First-principles data

bare (0001)-oriented cobalt surface, surface Co atom (bonded to 9 Co, and to Al of the adsorbate; level with the adsorbate-free surface's top heavy atom; one of 3 alike) beside reacted AlMe3 (split into CH3Al (on Co) and 2 × CH3 (on Co)), coverage 1.19 × 10¹⁴ cm⁻² by r²SCAN+rVV10 (remark: other products may be lower) → lower end of the Co–Co bond-length range 2.39 Å, length of the longest cobalt–cobalt bond 2.50 Å, distance from surface Co to the bonded Al atom of the adsorbate 2.42 Å